1. MgNi₂IrO₆ (space group No. 146), absolute temperature 600 K: r2SCAN+U Λ_median of heat-carrying phonons 25 nm, median speed of heat-carrying phonons 3.3 km s⁻¹, median relaxation time τ of the heat carriers 7.1 ps
2. Cd2Zn2Te3Se (space group C2), at 300 K: r2SCAN+rVV10 Λ_median of heat-carrying phonons 110 nm, median speed of heat-carrying phonons 1.9 km s⁻¹, median relaxation time τ of the heat carriers 59 ps